Calculated properties

r2SCAN with half a core hole run on InGaZnO4 in a low-density amorphous state at 5.53 g/cm³, O atom (of a hydroxyl; neighbours Ga at 1.87 Å (which has 4 O), In at 2.22 Å (6 O); H at 0.980 Å; 0.98 Å from the defect) at interstitial H (charge +1; as a hydroxyl; nearest metals Ga at 2.4 Å, In at 2.7 Å, Ga at 2.8 Å, Zn at 2.9 Å and Ga at 2.9 Å), broadening = 1 eV, energy calibrated to expt. ZnO peak (remark: such values missed their lab check; a learned potential made the glass) finished: E_onset (O K-edge, σ = 0.25 Mb) = 534.23 eV, O K-edge XAS intensity-weighted average energy (IWAE, 528–548 eV) = 540.26 eV, energy of the absorption maximum in the single-peaked O K-edge spectrum = 539.3 eV